Within PBEsol, a neutral tantalum vacancy (next to 8 Ir and 4 Ta) in Ta₃Ir₅ [Cmmm, No. 65] (32-atom cell, Ir-rich) is found to have a defect formation enthalpy ΔHf of 1.18 eV. Within optB88-vdW, a neutral Se vacancy (next to 3 Ag, 1 As and 2 Sn) in Ag2SnAsSe4 [P1] (32-atom cell, from the pure elements) (remark: doubtful: it includes the strain energy of another functional's geometry) is found to have a defect formation enthalpy ΔHf of 0.84 eV. A neutral tin vacancy in SnZrO₃ [R3̄, No. 148] (40-atom cell, from the pure elements) was studied in rVV10, where its defect formation enthalpy ΔHf equals 4.12 eV. Within SevenNet-l3i5 (machine-learned potential), a neutral scandium vacancy (next to 12 Co, 3 Sc and 1 Zr) in Sc₃ZrCo₈ [R3m, No. 160] (36-atom cell, from the pure elements) is found to have a defect formation enthalpy ΔHf of 1.99 eV. A neutral H interstitial in CaInGaF6 [P312] (27-atom cell, from the pure elements) was studied in PET-OMat-S (machine-learned potential), where its defect formation enthalpy ΔHf equals 1.92 eV. Within PET-OMat-S (machine-learned potential), a neutral silicon vacancy in ScCu₂Si₂ [I4/mmm, No. 139] (25-atom cell, from the pure elements) is found to have a defect formation enthalpy ΔHf of 1.66 eV. Within LDA, a neutral lanthanum vacancy in MgLaCu₂Si₂ [C2/m, No. 12] (24-atom cell, from the pure elements) (remark: doubtful: it includes the strain energy of another functional's geometry) is found to have a defect formation enthalpy ΔHf of 4.76 eV. Within vdW-DF-cx, a neutral H vacancy (6-fold site) in Rb3PtH5 [P4/mbm] (36-atom cell, from the pure elements) (remark: doubtful: it includes the strain energy of another functional's geometry) is found to have a defect formation enthalpy ΔHf of 1.31 eV. A neutral calcium vacancy in Ba₂CaAu [P4/mmm, No. 123] (32-atom cell, from the pure elements) was studied in r2SCAN+SOC (remark: doubtful: it includes the strain energy of another functional's geometry), where its defect formation enthalpy ΔHf equals 0.85 eV. A neutral phosphorus vacancy (site 6 of 6) in In₂AlP₃ [Pm, No. 6] (24-atom cell, from the pure elements) was studied in PBEsol, where its defect formation enthalpy ΔHf equals 3.02 eV. A neutral selenium vacancy (next to 2 Sb and 1 Sc) in a sheet of ScSbSe₂Te (30-atom cell, from the pure elements) was studied in r2SCAN, where its defect formation enthalpy ΔHf equals 2.33 eV. Within HSE06, neutral antisite selenium on the sulfur sublattice (site 2 of 5) in Pb₅Sn₂S₅Se₂ [Cm, No. 8] (42-atom cell, from the pure elements) is found to have a defect formation enthalpy ΔHf of -0.03 eV. Within r2SCAN, a neutral Al-on-Sc antisite (site 1 of 2) in Sc2GaAlN4 [Pm] (32-atom cell, from the pure elements) is found to have a defect formation enthalpy ΔHf of 0.68 eV. Within PBEsol, a neutral strontium vacancy in SrAuBi [P6₃/mmc, No. 194] (24-atom cell, from the pure elements) is found to have a defect formation enthalpy ΔHf of 3.27 eV. A neutral nitrogen vacancy (next to 2 Al and 2 B) in AlBN₂ [P4̄m2, No. 115] (32-atom cell, from the pure elements) was studied in PBEsol, where its defect formation enthalpy ΔHf equals 4.93 eV. A neutral Se vacancy (site 1 of 3) in Ga8Se3S5 [P1] (32-atom cell, from the pure elements) was studied in PBEsol+D3(BJ) (remark: doubtful: it includes the strain energy of another functional's geometry), where its defect formation enthalpy ΔHf equals 2.70 eV.